First-principles data

Within r2SCAN meta-GGA, O4 Pt1 Sn1 (P2/m, no. 10) is found to have a K$_0$ of 209 GPa.